Calculated properties

r²SCAN+rVV10 gives Cs2CuMoS4 (No. 70) a mh* along b of 5.1 m_e, a mh* along c of 13 m_e and a hole effective mass along a of 14 m_e.
r²SCAN predicts that NpOS (No. 129) has a Np magnetic moment of 2.70 Bohr magnetons, an O magnetic moment of -0.04 Bohr magnetons and a S magnetic moment of -0.09 Bohr magnetons.
r²SCAN + spin-orbit coupling predicts that Cd4AsTe2I (No. 121) has a valence-band ΔSO of 0.59 eV, a valence-band spin-splitting energy of 0.00 meV and a spin-orbit-induced spin splitting in the conduction band of 0.00 meV.
r²SCAN gives ZrCr2Al5 (I4/mmm) an average volume per atom of 16 Å³ per atom.